Calculated properties

fcc Nd (Fm-3m) | r2SCAN | spectral reflectance R(λ) at 450 nm 59 % | spectral reflectance R(λ) at 550 nm 60 % | spectral reflectance R(λ) at 633 nm 64 % | spectral reflectance R(λ) at 650 nm 65 %
Sc-Zr compound ScZr5 (Amm2) | r2SCAN | spectral reflectance R(λ) at 450 nm 61 % | spectral reflectance R(λ) at 550 nm 62 % | spectral reflectance R(λ) at 633 nm 61 % | spectral reflectance R(λ) at 650 nm 61 %
barium indium germanide (Ba3In8Ge3) (Immm) | r2SCAN | spectral reflectance R(λ) at 450 nm 64 % | spectral reflectance R(λ) at 550 nm 64 % | spectral reflectance R(λ) at 633 nm 64 % | spectral reflectance R(λ) at 650 nm 64 %
CaMg2Ag2Sn2 (R-3m) | r2SCAN | spectral reflectance R(λ) at 450 nm 53 % | spectral reflectance R(λ) at 550 nm 47 % | spectral reflectance R(λ) at 633 nm 51 % | spectral reflectance R(λ) at 650 nm 50 %